Os in P6<sub>3</sub>/mmc, tungsten diffusion via vacancies, on Os's site, paired with a vacancy of Os / PBEsol on r²SCAN geometries (remark: the same calculation in r2SCAN missed its lab check on differences between solutes) / activation energy of diffusion with equilibrium vacancies: 6.74 eV / activation energy of diffusion at a fixed vacancy concentration: 3.26 eV
VN in P-6m2, v<sub>V</sub> migration, self-diffusion, rich limits set by the pure elements or spontaneous vacancies, ignoring other compounds / PBEsol on r²SCAN geometries (remark: the same calculation in r2SCAN missed its lab check; diffusion in real samples may be far faster) / activation energy of diffusion with equilibrium vacancies (V-rich): 7.58 eV / activation energy of diffusion with equilibrium vacancies (N-rich): 4.82 eV
TiN in Fm-3m, aluminum diffusion via vacancies, on N's site, paired with a vacancy of N, rich limits set by the pure elements or spontaneous vacancies, ignoring other compounds / optB86b-vdW on r²SCAN geometries (remark: the same calculation in r2SCAN missed its lab check; diffusion in real samples may be far faster) / activation energy of diffusion with equilibrium vacancies (Ti-rich): 2.02 eV / activation energy of diffusion with equilibrium vacancies (N-rich): 4.54 eV
MoSi<sub>2</sub> in I4/mmm, V<sub>Si</sub> migration, self-diffusion, rich limits set by the pure elements or spontaneous vacancies, ignoring other compounds / RPBE on r²SCAN geometries (remark: the same calculation in r2SCAN missed its lab check; may not be converged with the cell's size; diffusion in real samples may be far faster) / activation energy of diffusion with equilibrium vacancies (Mo-rich): 1.98 eV / activation energy of diffusion with equilibrium vacancies (Si-rich): 2.67 eV
Al<sub>3</sub>Sc in Pm-3m, niobium diffusion via vacancies, on Al's site, paired with a vacancy of Al, rich limits set by the pure elements or spontaneous vacancies, ignoring other compounds / RPBE on r²SCAN geometries (remark: the same calculation in r2SCAN missed its lab check; sensitive to the numerical settings; diffusion in real samples may be far faster) / activation energy of diffusion with equilibrium vacancies (Al-rich): 2.56 eV / activation energy of diffusion with equilibrium vacancies (Sc-rich): 1.98 eV
WSi<sub>2</sub> in I4/mmm, aluminum diffusion via vacancies, on Si's site, paired with a vacancy of Si, rich limits set by the pure elements or spontaneous vacancies, ignoring other compounds / RPBE on r²SCAN geometries (remark: the same calculation in r2SCAN missed its lab check; may not be converged with the cell's size; diffusion in real samples may be far faster) / activation energy of diffusion with equilibrium vacancies (W-rich): 2.10 eV / activation energy of diffusion with equilibrium vacancies (Si-rich): 2.56 eV
HfN in Fm-3m, Au migration by the vacancy mechanism, on Hf's site, paired with a vacancy of Hf, rich limits set by the pure elements or spontaneous vacancies, ignoring other compounds / optB86b-vdW on r²SCAN geometries (remark: the same calculation in r2SCAN missed its lab check; diffusion in real samples may be far faster) / activation energy of diffusion with equilibrium vacancies (Hf-rich): 4.84 eV / activation energy of diffusion with equilibrium vacancies (N-rich): 3.18 eV
Ta<sub>2</sub>N in P-31m, nickel diffusion via vacancies, on Ta's site, paired with a vacancy of Ta, rich limits set by the pure elements or spontaneous vacancies, ignoring other compounds / r²SCAN (remark: this method missed its lab check; diffusion in real samples may be far faster) / activation energy of diffusion with equilibrium vacancies (Ta-rich): 5.48 eV / activation energy of diffusion with equilibrium vacancies (N-rich): 3.94 eV